First-principles data

* Nb(CH2)* → Nb* + CH2* step on silicon-terminated NbSi2(10-12): harmonic transition-state theory on rev-vdW-DF2 (remark: this method missed its lab check on barriers) log10(kf/s⁻¹) at 200 °C 4.9, log10(kf/s⁻¹) at 300 °C 6.3, log10(kf/s⁻¹) at 400 °C 7.3
* breakdown of Al(CH3)2Br already adsorbed on Al/Sc-terminated Al3Sc(111) into Al(CH3)Br* and CH3*: harmonic transition-state theory on r²SCAN+rVV10//rev-vdW-DF2 (remark: the same calculation in rev-vdW-DF2 missed its lab check on barriers) log10(kf/s⁻¹) at 200 °C 8.3, log10(kf/s⁻¹) at 300 °C 9.0, log10(kf/s⁻¹) at 400 °C 9.4, lg(k_rev/s⁻¹) at 300 °C, site-normalised, unit coverages 7.2, log10 of the reactive uptake coefficient per gas-surface collision at T = 300 °C 0.0
* the reaction CHCHCC* → CHCHC* + C* on Al-terminated Al3Ti(110): harmonic transition-state theory on r²SCAN+rVV10//rev-vdW-DF2 (remark: the same calculation in rev-vdW-DF2 missed its lab check on barriers) log10(kf/s⁻¹) at 200 °C -1.9, log10(kf/s⁻¹) at 300 °C 0.7, log10(kf/s⁻¹) at 400 °C 2.5, lg(k_rev/s⁻¹) at 300 °C, site-normalised, unit coverages 4.7
* reaction Ir(EtCp)(cod)* → Ir(cyclo[C(CHCH3)CHCHCHCH])(cod)* + H* on Ir(111) precovered with 1.2 (EtCp) per nm², 1.61 nm² cell, cod: 1,5-cyclooctadiene: harmonic transition-state theory on rev-vdW-DF2 (remark: this method missed its lab check on clean surfaces' barriers; the barrier may be too high, as the path starts above the reactants' lowest state; may be too fast, as any rise to the separated fragments isn't counted) log10(kf/s⁻¹) at 200 °C 4.0, log10(kf/s⁻¹) at 300 °C 5.4, log10(kf/s⁻¹) at 400 °C 6.4
* the reaction SiClI* → SiI* + Cl* on Ni-terminated δ-Ni2Si(100) (axes b < a < c): harmonic transition-state theory on rev-vdW-DF2 (remark: this method missed its lab check on barriers; an adsorbate has partly split) log10(kf/s⁻¹) at 200 °C 4.8, log10(kf/s⁻¹) at 300 °C 6.1, log10(kf/s⁻¹) at 400 °C 7.0
* the reaction Mo(CO)2* → Mo(CO)* + CO* on Mo(111): harmonic transition-state theory on optB88-vdW//rev-vdW-DF2 (remark: the same calculation in rev-vdW-DF2 missed its lab check on barriers; the saddle has no imaginary mode on a rigid slab) log10(kf/s⁻¹) at 200 °C 9.7, log10(kf/s⁻¹) at 300 °C 10.4, log10(kf/s⁻¹) at 400 °C 10.9, lg(k_rev/s⁻¹) at 300 °C, site-normalised, unit coverages 10.5
* the reaction SiI3CH3* → CH3* + SiI3* on Si-terminated tetragonal WSi2(112): harmonic transition-state theory on RPBE//rev-vdW-DF2 (remark: only an estimate, as no saddle converged; the reactant is unbound in this method, so this means little) log10(kf/s⁻¹) at 200 °C -1.2, log10(kf/s⁻¹) at 300 °C 1.4, log10(kf/s⁻¹) at 400 °C 3.3
* reaction SiH3OCH(CH2N(CH3)2)(CH3)* → dmap* + SiH3* on Ni/Si-terminated NiSi(010) (axes b < a < c), dmap: 1-dimethylamino-2-propoxide: harmonic transition-state theory on RPBE//rev-vdW-DF2 (remark: the saddle has no imaginary mode on a rigid slab; the barrier may be too low, as DFT didn't follow the whole path; it probably has a faster way to split; the reactant is unbound in this method, so this means little) log10(kf/s⁻¹) at 200 °C 12.3, log10(kf/s⁻¹) at 300 °C 12.3, log10(kf/s⁻¹) at 400 °C 12.4
* the reaction Ti(CH3)Cl2* → Ti(CH3)Cl* + Cl* on Al-terminated γ-TiAl(110): harmonic transition-state theory on r²SCAN+rVV10//rev-vdW-DF2 (remark: the same calculation in rev-vdW-DF2 missed its lab check on barriers; the energy of spin polarization is rev-vdW-DF2's; no saddle was found on the path; the slab's lower magnetic state isn't used) log10(kf/s⁻¹) at 200 °C 9.0, log10(kf/s⁻¹) at 300 °C 9.9, log10(kf/s⁻¹) at 400 °C 10.6, lg(k_rev/s⁻¹) at 300 °C, site-normalised, unit coverages 12.8
* MoO2(NH3)Cl* → MoO2(NH2)Cl* + H* on the Mo/N-terminated β-Mo2N(001) surface: harmonic transition-state theory on optB88-vdW//rev-vdW-DF2 (remark: the same calculation in rev-vdW-DF2 missed its lab check on barriers) log10(kf/s⁻¹) at 200 °C 7.7, log10(kf/s⁻¹) at 300 °C 8.4, log10(kf/s⁻¹) at 400 °C 9.0, lg(k_rev/s⁻¹) at 300 °C, site-normalised, unit coverages -1.1
* reaction Ru(PhEt)* → Ru(cyclo[C(CHCH3)CHCHCHCHCH])* + H* on Ru(0001), PhEt: ethylbenzene: harmonic transition-state theory on rev-vdW-DF2 (remark: this method missed its lab check on barriers) log10(kf/s⁻¹) at 200 °C 6.0, log10(kf/s⁻¹) at 300 °C 7.2, log10(kf/s⁻¹) at 400 °C 8.0, lg(k_rev/s⁻¹) at 300 °C, site-normalised, unit coverages 1.4
* reaction Rh(Me-amd)* → Rh(CH3NC(CH3)NCH2)* + H* on Rh(111), Me-amd: N,N'-dimethylacetamidinate: harmonic transition-state theory on r²SCAN+rVV10//rev-vdW-DF2 (remark: the same calculation in rev-vdW-DF2 missed its lab check on barriers; the slab's lower magnetic state isn't used) log10(kf/s⁻¹) at 200 °C 9.1, log10(kf/s⁻¹) at 300 °C 9.7, log10(kf/s⁻¹) at 400 °C 10.1, lg(k_rev/s⁻¹) at 300 °C, site-normalised, unit coverages 5.2
* the reaction SiCl3N(C(CH3)(NCH3))(CH3)* → Me-amd* + SiCl3* on Si-terminated NiSi2(111), Me-amd: N,N'-dimethylacetamidinate: harmonic transition-state theory on RPBE//rev-vdW-DF2 (remark: a lower, chelated state may have been missed; only an estimate, as no saddle converged; the reactant is unbound in this method, so this means little) log10(kf/s⁻¹) at 200 °C 1.7, log10(kf/s⁻¹) at 300 °C 3.8, log10(kf/s⁻¹) at 400 °C 5.2
* the reaction HCO* → CO* + H* on Si-terminated C49-TiSi2(021) (axes a < c < b): harmonic transition-state theory on rev-vdW-DF2 (remark: this method missed its lab check on barriers) log10(kf/s⁻¹) at 200 °C 4.9, log10(kf/s⁻¹) at 300 °C 6.3, log10(kf/s⁻¹) at 400 °C 7.3, lg(k_rev/s⁻¹) at 300 °C, site-normalised, unit coverages 4.2
* the reaction CH3CH(CH3)NHCCH* → CH3CH(CH3)NCCH* + H* on Co/Si-terminated CoSi(100): harmonic transition-state theory on rev-vdW-DF2 (remark: this method missed its lab check on barriers) log10(kf/s⁻¹) at 200 °C 6.2, log10(kf/s⁻¹) at 300 °C 7.4, log10(kf/s⁻¹) at 400 °C 8.3, lg(k_rev/s⁻¹) at 300 °C, site-normalised, unit coverages 6.6, log10 of the reactive uptake coefficient per gas-surface collision at T = 300 °C 0.0
* ligand dissociation (Al(CH3CH(CH2)CH3)3F* → Al(CH3CH(CH2)CH3)2F* + CH3CH(CH2)CH3*) on the Al termination of Al3Ta(110): harmonic transition-state theory on rev-vdW-DF2 (remark: this method missed its lab check on barriers; the barrier may be too low, as DFT didn't follow the whole path) log10(kf/s⁻¹) at 200 °C 5.7, log10(kf/s⁻¹) at 300 °C 6.9, log10(kf/s⁻¹) at 400 °C 7.7, lg(k_rev/s⁻¹) at 300 °C, site-normalised, unit coverages 3.3